DFT results

Q: What does LAK + defect scattering theory give for Pd on Al's site in Pd2Al3 (space group P-3m1) (the 1a Al site) (remark: not checked against measurements)?
A: The direction-averaged residual resistivity per atomic percent in the dilute limit is 13.1 μΩ cm per at.%.

Q: What does PBE0-D3(BJ) give for the gas-phase reaction W(O)HF3 → WOF2 + HF (remark: not checked against measurements)?
A: The ΔrH(298 K) is 196.8 kJ/mol and the entropy of reaction at 298 K and 1 bar is 148 J/(mol K).

Q: What does ωB97M-V/SMD//B3LYP-D4 give for the aqueous cleavage of the Ti-N bond of Ti(OH)3-NHTi(OH)3 (a cluster model of the oxidised surface of a nitride of Ti) by HO2⁻ (keeping its O-O bond) (microsolvated by 3 extra waters, 1 mol/L etchant, metal binds the entering ligand first) (remark: this method missed its lab check; includes the metal's uptake of water; the metal may hold too few waters; forms with a further bridge, which can be much lower, were left out)?
A: The Gibbs free energy of association of the separated reactants into the reactant complex at 25 °C is -57.4 kJ/mol, the Gibbs free energy of the first transition state (Ti-O bond formation) relative to the separated reactants at 25 °C is -34.8 kJ/mol, the Gibbs free energy at 25 °C of intermediate Int1 (after the metal binds a new ligand other than water, before bond cleavage) referenced to the infinitely separated reactants is -51.5 kJ/mol, the G_rel of the 2nd TS (2 H transfers, T = 25 °C, zero at isolated reactants) is -30.3 kJ/mol, the ΔG of the second intermediate vs. separated reactants (bond intact, new ligand other than H2O on the metal, 25 °C) is -57.9 kJ/mol and the Gibbs free energy of TS3 (Ti-N bond cleavage) relative to the separated reactants at 25 °C is -57.7 kJ/mol.

Task: estimate the r²SCAN result for a Zn atom (bonded to 5 O; 2.66 Å from the defect) at interstitial H (charge +1; as a hydroxyl; nearest metals Ga at 2.5 Å, Zn at 2.6 Å, Zn at 2.7 Å, In at 2.7 Å and Zn at 3.1 Å) in amorphous InGaZnO4 (remark: not checked against measurements; a learned potential made the glass; without the cell's charged background, about 0.2 eV higher per unit of positive charge; with the core hole its sign may differ).
Answer: initial-state Zn 1s core-level binding energy shift relative to the Zn average in the defect-free film -0.36 eV and Zn 1s binding energy shift in the initial-state approximation, relative to the same atom without the defect 0.06 eV

Q: What does rev-vdW-DF2 give for the reaction Ir(acac)(CO)2(g) + 15/4 O2(g) → Ir(s) + 3 CO2(g) + 4 CO(g) + 2 H2(g) + 3/2 H2O(g) (acac: acetylacetonate) (remark: this method missed its lab check, putting depositions too far uphill)?
A: The electronic energy of reaction is -10.97 eV, the free energy of reaction, ΔGr, at 200 °C and a partial pressure of 1 bar for each gas is -15.30 eV, the free energy of reaction, ΔGr, at 300 °C and a partial pressure of 1 bar for each gas is -16.08 eV and the free energy of reaction, ΔGr, at 400 °C and a partial pressure of 1 bar for each gas is -16.87 eV.

Q: What does rev-vdW-DF2 on r2SCAN+rVV10 geometries give for one Ca atom on a free-standing graphene monolayer with a divacancy and 4 substitutional O at its rim (remark: not checked against measurements)?
A: The penetration barrier through the sheet from the landing site is 1.66 eV.

Task: estimate the ωB97M-V//ωB97X-D3(BJ) result for the gas-phase dissociative ionization e⁻ + Ge(OH)(acac) → Ge(OH)⁺ + acac + 2 e⁻ (acac: acetylacetonato) (remark: not checked against measurements).
Answer: thermodynamic energy threshold E_thr at 0 K 10.83 eV

Q: What does r2SCAN+rVV10 give for MoO2Cl2 adsorbed on a full inhibitor layer of CF3C2H4SH (bound by CF3C2H4SH + NH2* → C3H4SF3* + NH3; 3.4 per nm²) on amorphous Si3N4 with 4.3 NH2 and 4.3 NH per nm² (1.16 nm² cell) (remark: not checked against measurements; one patch of a glass that a learned potential made; the slab has a lower form)?
A: The ΔE_ads for the molecularly adsorbed state (negative = stable) is -0.56 eV.

Q: What does r2SCAN ΔSCF on r2SCAN+rVV10 geometries give for a C atom (in C9H10O3Ru; bonded to 2 H and C, and to 3 Ru of the surface) of reacted tricarbonyl(2,3-dimethylbutadiene)ruthenium (split into C8H10O2Ru (on Ru) and CO (on Ru)) on bare Ru(0001) surface (0.99 nm⁻² coverage) (remark: its lab check passed, but had no case like this; other products may be lower)?
A: The C 1s XPS peak position on a Fermi-referenced binding-energy scale calibrated with one measured line is 284.66 eV.

Q: What does r²SCAN give for the Ni adatom on Ni/Si-terminated δ-Ni2Si(001) (most stable termination, unreconstructed) (remark: not checked against measurements; this ideal face wouldn't be stable in equilibrium)?
A: The attempt frequency ν0 (Vineyard) across [010] is 20 THz and the imaginary frequency of the transition state across [010] (absolute value) is 2.0 THz.

Task: estimate the r²SCAN result for a suspended (001)-oriented film, 0.64 nm in thickness, of titanium disilicide (space group Fddd) (a < b < c setting, 3 atomic planes, ordered O adatoms on the top face, coverage 5.1 nm⁻²) (remark: this method missed its lab check on elements' work functions).
Answer: work function Φ averaged over both faces 4.34 eV

Q: What does r²SCAN give for CoSi2 (space group Fm-3m) (fluorite-type structure, in tension along [210], other stresses relaxed) (remark: past the first instability in r2SCAN)?
A: The ε_trans (⊥ load, ⊥ [001]) at ε_axial = +12.5% is -2.4 %, the ε_trans (⊥ load, ⊥ [001]) at ε_axial = +15% is -2.9 %, the ε_trans (⊥ load, ⊥ [001]) at ε_axial = +17.5% is -3.3 %, the ε_trans (⊥ load, ⊥ [001]) at ε_axial = +20% is -3.7 %, the ε_trans (⊥ load, ⊥ [001]) at ε_axial = +22.5% is -4.0 % and the ε_trans (⊥ load, ⊥ [001]) at ε_axial = +25% is -4.4 %.

Task: estimate the r²SCAN result for a stack of monoclinic HfO2(001) between TaC(001) electrodes (interface index 2) (remark: one small model of the interface; the same calculation in HSE06 failed its lab check).
Answer: oxide conduction band minimum relative to the Fermi level 0.68 eV

Task: estimate the ωB97M-V without VV10//ωB97X-D3(BJ) result for gaseous Rh(O)H2 (name: dihydridooxorhodium) (remark: not checked against measurements).
Answer: average static electronic dipole polarizability 6.31 Å^3

Q: What does GGA-PBEsol give for Ir_i in IrAl3 (space group P6_3/mmc) (remark: the same calculation in r2SCAN missed its lab check on diffusion in compounds; a lower path may exist; may depend on the cell's size; may not be converged with the cell's size; the crystal distorts easily, so it may depend on the cell)?
A: The migration barrier in the basal plane is 1.01 eV, the migration barrier along c is 2.04 eV and the Em (∥ c) from the lowest metastable minimum on the path is 1.60 eV.

Task: estimate the PBEsol ΔSCF on HSE06 geometries result for a Zr atom (bonded to 6 O at 2.01 to 2.53 Å; 2.0 Å from the defect's centre; 3.7 Å into the orthorhombic Hf0.5Zr0.5O2 from the interface) at an O vacancy (charge 0; 3.0 Å into the orthorhombic Hf0.5Zr0.5O2 from the interface) in a stack of interface model of orthorhombic Hf0.5Zr0.5O2(100) on a-SiO2 (remark: atoms' shifts narrowly missed their lab check; one small model of the interface; the alloy is an ordered stand-in).
Answer: core-level Zr 3d binding-energy shift (relative to the mean line inside the orthorhombic Hf0.5Zr0.5O2 without the defect) -1.07 eV, initial-state part of the Zr 3d shift (relative to the mean line inside the orthorhombic Hf0.5Zr0.5O2 without the defect) -0.47 eV and final-state part of the Zr 3d CLS vs. the mean line in the interior of defect-free o-Hf0.5Zr0.5O2 -0.60 eV

Task: estimate the r2SCAN+rVV10 result for 1H-MoTe2 monolayer, free-standing, with one top-side Te point vacancy and one Bi atom (at the site where it settles coming from above).
Answer: atoms-in-molecules (AIM) charge on Bi 0.03 e, Bi magnetic moment (Hirshfeld) 0.08 μ_B, spin moment of the whole cell (N↑ − N↓) 1 μ_B and distance of closest approach between Bi and Mo atoms 2.86 angstrom

Task: estimate the transition-state theory on optB88-vdW//r2SCAN+rVV10 result for phenylphosphonic acid adsorbed on amorphous HfO2 with 6.7×10¹⁴ OH/cm² (1.19 nm² supercell, gas pressure 10 Pa) (remark: not checked against measurements; one patch of a glass that a learned potential made).
Answer: log10 of the equilibrium fractional coverage by the intact molecule at 250 °C, ignoring reactions 0.0

Q: What does scalar-relativistic r2SCAN give for a pair of neutral H and Mn atoms in vacuum (lowest electronic state found, interaction energy divided by the bare nuclear Coulomb repulsion) (remark: not checked against measurements)?
A: The screening function Φ(R = 0.25 Å) is 0.273, the screening function Φ(R = 0.3 Å) is 0.218, the screening function Φ(R = 0.35 Å) is 0.173, the screening function Φ(R = 0.4 Å) is 0.138, the screening function Φ(R = 0.45 Å) is 0.111 and the screening function Φ(R = 0.5 Å) is 0.0892.

Task: estimate the PBEsol on HSE06 geometries result for As_Si in α-quartz silicon dioxide (charge 0, spin 1/2, about C2 symmetry, nucleus: Si with 4 O at 1.60 to 1.62 Å, 4.55 Å from the atom with the most spin, mean of 2 alike) (remark: this charge is never the stable one).
Answer: spin density integrated over the atom's Voronoi cell 0.000 electrons

Q: What does r2SCAN with semicore states give for a Ga atom (bonded to 4 O at 1.80 to 1.93 Å) (the lower in coupling of 2 such) in non-crystalline In–Ga–Zn oxide with [In]:[Ga]:[Zn] = 1:2:1 (quenched, defect-free, sample ID 3) (remark: such values missed their lab check; a learned potential made the glass)?
A: The ⁷¹Ga quadrupole coupling C_Q (eQV_zz/h) is -23.7 MHz.

Q: What does a mean-field microkinetic model on rev-vdW-DF2 (worse than guessing on published processes) give for thermally driven Rh ALD on the (111) face of rhodium with Rh[MeC(NMe)2](CO)2, O2 and NH3 dosed in that order (doses: 10 Pa for 2 s then 100 Pa for 10 s then 100 Pa for 10 s, with 5 s purges, Me-amd: N,N'-dimethylacetamidinate) (remark: this model missed its lab check; the model has no sink for the precursor's carbon, so any that stays limits growth; self-limited growth; growth that counts as self-limited may still rise with the dose)?
A: The net Rh loading per cycle at T = 300 °C is 4.6 atoms/nm².

Q: What does r2SCAN+rVV10 give for a freestanding ZrO2 membrane with (011) faces and 8 cation layers, derived from the polar oIII polymorph (Pca2_1) (uncapped film with its in-plane lattice relaxed, polar direction c, areas of the unrelaxed cut, sides named by that cut's polarization) (remark: not checked against measurements; the film left that phase as it relaxed, and what it became depends on the search)?
A: The mean Bader charge of the cations in cation layer 7 from the face the polarization points toward is 2.64 e and the mean Bader charge of the cations in cation layer 8 from the face the polarization points toward is 2.62 e.

Q: What does RPBE on rescaled r2SCAN geometries give for a suspended (111)-oriented film, 1.12 nm in thickness, of AlIr (space group Pm-3m) (13-layer slab, Al-terminated on both sides)?
A: The density of states at the Fermi level is 0.319 states/(eV atom).